Computed values

r²SCAN+U predicts that monoclinic LiV2O4 (lithium vanadium oxide) (C2/m) has a formation energy from the elements of -2.42 eV atom⁻¹.